- In-Ga-Zn oxide (amorphous, 4:1:1 metal atomic ratio), metal atom (of those within 4 Å) whose 1s level changes most at an O vacancy (charge +2): HSE06 ΔSCF on r2SCAN geometries (remark: not checked against measurements; a learned potential made the glass; without the cell's charged background, about 0.2 eV higher per unit of positive charge; most sites include a lasting rearrangement of the glass) average In 3d binding energy shift for 22 sites occupied by In, with respect to the In average in the defect-free film 0.47 eV, In 3d binding energy minus its mean value in the defect-free film (minimum over 22 In sites) -0.66 eV, ΔBE(In 3d) relative to the In mean in the defect-free film (max of 22 In sites) 0.96 eV
- the aqueous cleavage of the Ge-O bond of Ge(OH)-OGeOH (a cluster model of GeO) by F⁻, 3 further explicit waters, etchant at 1 mol/L, associative path: ωB97M-V/C-PCM//B3LYP-D4 (remark: this method missed its lab check) Gibbs free energy of association of the separated reactants into the reactant complex at 25 °C 23.1 kJ/mol, Gibbs energy change from the separated reactants to the first intermediate (adduct) at 25 °C -0.4 kJ/mol, G(TS2, 2 H transfers) − G(separated reactants) at 25 °C 18.2 kJ/mol, Gibbs free energy of the second intermediate (adduct) relative to the separated reactants at 25 °C -2.3 kJ/mol, ΔG(TS3, 2 H transfers) vs. separated reactants at 25 °C 12.8 kJ/mol, free energy of adduct intermediate IM3 with respect to the isolated reactants at 25 °C 0.6 kJ/mol
- H-passivated Si(111) with a single H on every outermost Si atom, reaction Si-H* + Zr(NMe2)4 → Si-Zr(NMe2)3* + HNMe2 (ligand exchange on a hydrogen-ended surface), 1.15 nm² surface cell: HSE06-D3(BJ)//r2SCAN+rVV10 (remark: its k-points omit Γ, so the gap may be too wide) computed band gap of the thin slab before the reaction step (surface states included) 1.85 eV, highest occupied orbital energy E_HOMO of the unreacted slab (vacuum level at zero) -5.28 eV, lowest unoccupied orbital energy of the unreacted slab on the vacuum scale -3.43 eV, computed gap between the highest occupied and lowest unoccupied levels of the thin slab at the transition state (surface states included) 1.84 eV, computed thin-slab band gap including surface states after the reaction and removal of any gaseous product 1.84 eV, highest occupied level of the slab relative to the vacuum level after the reaction and removal of any gaseous product -4.25 eV
- clean α-Al2O3(0001) surface, band of the antisymmetric Al-O stretch of O bonded to three Al and Mo (mixed with the Al-F stretch of F bonded to Al and Mo; the lower in wavenumber of 2 such; one mode per cell) at the reacting site after the step MoF6 → MoF5* + F*, 1.4 nm² supercell: DFT (PBEsol) (remark: the product may have lower forms) avg. bond length (stretching bonds) 1.856 angstrom
- amorphous SiCN:H dielectric whose H atomic fraction is 21% (represented by Si46N32C26H28), reaction Si-N + H2 → Si-H + H-N of one molecule with one Si-N bond, at one 1.84 Å bond picked for a low product, with the attacked Si bonded to 1 N and 3 C, and the leaving N to 3 Si at angles of 84° and 132° to the bond, at the transition state: r2SCAN+rVV10 (remark: the glass is a bond-switching model) ν_imag (rest of the glass frozen) 1211 1/cm, Si–N distance (attacked atom to leaving atom) 2.19 angstrom, r(Si_attacked–H_mol) for the molecule's attacking atom 1.78 angstrom, H–H separation between the attacking and transferring atoms of the molecule 0.93 angstrom, distance of the transferred hydrogen atom from the leaving nitrogen atom 1.45 angstrom
- amorphous Ga-Zn-O with Ga:Zn = 5:1, O atom (bonded to 3 Ga; 3.28 Å from the defect) at interstitial H (charge -1; as a hydroxyl; nearest metals Zn at 2.3 Å, Ga at 2.3 Å, Ga at 2.4 Å, Ga at 2.7 Å and Ga at 3.0 Å): LAK on r2SCAN geometries (remark: such values missed their lab check; a learned potential made the glass; metals trap two of the electrons; includes a lasting rearrangement of the glass) oxygen-17 quadrupolar coupling C_Q 5.08 MHz
- one H substituting for O in amorphous In-Sn-Zn oxide (In:Sn:Zn = 1:1:1), charge: -1, H–Zn bonds: 1.66 Å and 1.82 Å, nearest O to H: 2.48 Å: r2SCAN meta-GGA (remark: a learned potential made the glass; this method's wavenumbers just missed their lab check) highest-frequency H vibrational mode (harmonic) 1589 1/cm, H Bader charge -0.48 e
- Zn on Hf's site near the interface of amorphous HfO2 on amorphous In3GaZn2O8, 0.9 Å into the amorphous HfO2 from interface 2, at a site bonded to 8 O: HSE06 hybrid DFT (remark: one site in one model; the glass itself may hold the carrier; includes a wider rearrangement of the stack; involves a charge at which the stack's own anions bond to each other; not converged with the cell's size; this method missed its lab check; includes rebonding) mass-weighted displacement ΔQ between charge states +2 and 0 18.1 amu^½ Å
- extra Cd atom in porous OSG (SiCOH) with CH3:Si = 2:3, q = +1, E_F = E_g/2 above the VBM, average of the lowest-energy sites of all cells: r2SCAN+rVV10 on r2SCAN geometries (remark: not checked against measurements; the glass is a bond-switching model) insertion energy relative to bulk Cd 2.12 eV, solution energy relative to an isolated Cd atom 0.79 eV
- clean (111) surface of rhodium, band of the skeletal bend at Mo bonded to five F and three Rh (mixed with the Mo-F stretch of F bonded to Mo and Rh; the higher in wavenumber of 2 such; one mode per cell) at the reacting site after the step MoF6 → MoF5* + F*, 1.0 nm² supercell: r2SCAN+rVV10 (remark: such values missed their lab check in r2SCAN+rVV10; the product may have lower forms) wave number (harmonic) 356 1/cm
- (0001)-oriented β-Si3N4 with surface concentrations of 6.0 × 10¹⁴ NH2/cm² and 6.0 × 10¹⁴ NH/cm², C atom (in C5H4F3O2, which has no bond to the surface; bonded to 3 H and C) of reacted trifluoroacetylacetone (enol) (split into C5H4F3O2 (with no bond to the surface) and H (on N)), surface coverage 0.67 nm⁻²: r2SCAN ΔSCF on r2SCAN+rVV10 geometries (remark: its lab check passed, but had no case like this; other products may be lower) binding energy E_b of the carbon 1s level with respect to the vacuum level of the surface without adsorbates (calibrated to one measured line) 289.10 eV
- MgZnO2 (Pmc2₁) with 6.25% Nb substitution for Zn (1.3×10²¹ cm⁻³), ordered alloy, periodic dopants in charge state q = 0, undoped lattice parameters from r2SCAN, w/o SOC: TASK on r2SCAN geometries (remark: not checked against measurements) computed first moment of the majority-spin Nb d-derived in-gap band, measured from the VBM 3.27 eV, computed E_min(Nb d, majority spin, gap) − E_VBM 3.27 eV, computed top of the majority-spin Nb d level in the gap above the valence band edge 3.28 eV, majority-spin in-gap Nb d level occupation 100 %, PDOS weight on Nb of the majority-spin Nb-d in-gap state 81 %
- amorphous SiO2 with one OH group to six Si (modelled as Si36O75H6), reaction Si-O + HBr → Si-Br + H-O of one molecule with one Si-O bond, at one 1.59 Å bond picked as typical, with the attacked Si bonded to 4 O, and the leaving O to 2 Si at an angle of 172° to the bond: r2SCAN on r2SCAN+rVV10 geometries (remark: barely checked against measurements; the glass is a bond-switching model; probably about 0.2 eV too low, to judge by coupled cluster on molecules; the attacked bond doesn't fully break) transition-state energy relative to the gas-phase molecule and pristine glass 1.94 eV, barrier to reaction from the molecule's energetically most favourable state beside the bond 1.12 eV
- hydroxyl-covered anatase TiO2(001) with a terminal OH density of 4.7 × 10¹⁴ cm⁻², Hf atom (bonded to 4 I, and to 2 O of the surface) of intact adsorbed HfI4, surface coverage 0.78 nm⁻²: PBEsol ΔSCF on r2SCAN+rVV10 geometries (remark: its lab check passed, but had no case like this; the real surface's full reconstruction is left out; its calibration, in a metal, may not carry over; less sure for a transition metal in a compound) binding energy E_b of the hafnium 4f7/2 level with respect to the vacuum level of the surface without adsorbates (calibrated to one measured line) 21.95 eV
- hydroxyl-covered wurtzite-type ZnO(0001) bearing 5.6 bridge-bonded OH groups per square nanometer, Cl atom (in AlCl2; bonded to Al) of reacted AlCl3 (split into AlCl2 (on O and Zn) and Cl (on Zn)), surface coverage 0.92 nm⁻²: HSE06 ΔSCF on r2SCAN+rVV10 geometries (remark: not checked against measurements; the slab has an unscreened polarization field; other products may be lower) Cl 2p3/2 BE shift (reference: Cl attached to Al in AlCl3 vapor) -4.09 eV
- bare Mo(110), C atom (bonded to 3 H and C; C-C 1.52 Å) of intact adsorbed Ru(EtCp)2, coverage 0.89 per nm²: r2SCAN ΔSCF on r2SCAN+rVV10 geometries (remark: not checked against measurements; partly dissociated, with a bond stretched by over 18%) core-level C 1s binding-energy shift (relative to C bonded to 3 H and C in gaseous Ru(EtCp)2, after adding the adsorbate-free surface's work function) -0.69 eV, initial-state part of the C 1s shift (relative to C bonded to 3 H and C in gaseous Ru(EtCp)2, after adding the adsorbate-free surface's work function) 1.22 eV, final-state (screening) part of the C 1s shift (relative to C bonded to 3 H and C in gaseous Ru(EtCp)2, after adding the adsorbate-free surface's work function) -1.91 eV